DFT results

Task: estimate the r2SCAN result for Si substituting for Co at the symmetric Σ3 [1-10] tilt grain boundary with (112) boundary plane in fluorite CoSi2 (substituting for Co 3.2 Å from the boundary plane, one antisite atom per 1.04 nm²) (remark: not checked against measurements).
Answer: energy of the segregated solute minus that of the solute on a substitutional site in bulk CoSi2 0.52 eV